Simulation summary

aqueous cleavage of the Si-H bond of Si(SiH3)(NH2)(OH)-H (a cluster model of silicon with nitrogen) by HF2⁻, explicit solvation by 3 further H2O, 1 mol dm⁻³ etchant, by an associative mechanism by LC-ωPBE-D3(BJ)/SMD//B3LYP-D4 (remark: this method missed its lab check; the change with temperature is unreliable; probably overstates the barrier, as another protonated group would leave first) => decadic logarithm of the Eyring–Polanyi rate per bond in s⁻¹ at 80 °C with etchant at 1 mol dm⁻³ 1.7